Calculated properties

Within r2SCAN+D3(BJ), the (100) surface of stishovite (O2Si) (P4_2/mnm) (6.4 Å thin film) (remark: doubtful: it includes the strain energy of another functional's geometry) is found to have a surface energy of 1.6 J/m². Measurements on O2Si (amorphous, fused silica) find a mean surface energy of 0.3 J/m² (approximate, solid-vapour).

Within DFT (PBE), ferroelectric LiNbO3(11-20) (5.1 Å thin film) (remark: doubtful: it includes the strain energy of another functional's geometry) is found to have a surface energy of 0.7 J/m².